When CsPbClBr2 in P4/mmm is calculated with DFT (PBE) (remark: doubtful: it includes the strain energy of another functional's geometry), the enthalpy of formation is -1.4 eV/atom.